We ran PBEsol ΔSCF on r2SCAN+rVV10 geometries on a Ga atom (in GaHO; bonded to O, and to 4 O of the surface) of the adsorbed product of the step (O)2GaEt* + H2O → (O)2Ga(OH)* + C2H6 (earlier: GaEt3 binds at O-H and loses Et as C2H6, then the grafted group loses Et as C2H6 to another O-H) on OH-terminated β-Ga<sub>2</sub>O<sub>3</sub>(010) with 5.8 terminal and 5.8 bridging hydroxyls per nm² (at a coverage of 0.73/nm²) (remark: its lab check passed, but had no case like this; the product may have lower forms) and found that its core-level Ga 2p3/2 binding-energy shift (relative to the substrate's own line) is -0.03 eV. We ran r2SCAN ΔSCF on r2SCAN+rVV10 geometries on a surface Ga atom (bonded to H and 3 O; 1.8 Å below the adsorbate-free surface's top heavy atom) beside reacted SiH4 (split into SiH3 (on O) and H (on Ga)) on bare amorphous InGaZnO4 (coverage 0.86 per nm²) (remark: its lab check passed, but had no case like this; one small patch, and a learned potential made the glass; other products may be lower) and found that its core-level Ga 2p3/2 binding-energy shift (relative to the substrate's own line) is 0.02 eV, its initial-state part of the Ga 2p3/2 shift (relative to the substrate's own line) is -0.12 eV and its final-state (screening) part of the Ga 2p3/2 shift (relative to the substrate's own line) is 0.14 eV. When a surface Ga atom (bonded to 3 N, and to O of the adsorbate; 0.1 Å above the adsorbate-free surface's top heavy atom) beside reacted EtOH (split into C2H5O (on Ga) and H (on N)) on clean GaN(10-10) (at a coverage of 1.01/nm²) is calculated with r2SCAN ΔSCF on r2SCAN+rVV10 geometries (remark: its lab check passed, but had no case like this; other products may be lower), the core-level Ga 2p3/2 binding-energy shift (relative to the substrate's own line) is 0.18 eV, the initial-state part of the Ga 2p3/2 shift (relative to the substrate's own line) is -0.20 eV and the final-state (screening) part of the Ga 2p3/2 shift (relative to the substrate's own line) is 0.38 eV.